Calculated properties

A nanosheet of Mo₂S₂SeTe (C2/m) (3 layers) was studied in DFT-LDA, where its direction-averaged hole mass mh (harmonic mean) equals 1.178 mₑ.

Within r2SCAN meta-GGA, CuIr₂Ti (P4/mmm) is found to have an a of 3.915 Å and a lattice parameter c of 3.573 Å.